{"formula": "amorphous InGaZnO4", "case": "In atom (neighbours O at 2.06, 2.09, 2.12 and 2.22 Å; H at 1.82 Å; nearest metal In at 3.20 Å; 1.82 Å from the defect) at an O vacancy holding two H (charge 0; as one H on metal and a hydroxyl; the missing O was bonded to 3 In; nearest metals In at 2.0 Å, In at 2.1 Å, In at 2.3 Å, Zn at 3.0 Å and Zn at 3.2 Å)", "xc": "r2SCAN ΔSCF", "remark": "not checked against measurements; a learned potential made the glass; it may ionize in a larger cell; includes a lasting rearrangement of the glass", "In 3d BE shift vs. mean In BE of the defect-free film [eV]": -0.09}